## Ca3IrAl3Si2 (P-62m), (10-10) surface, 17.8 Å film
rMS-RPBEl results
remark: doubtful: it includes the strain energy of another functional's geometry
surface energy γ: 0.97 J m-2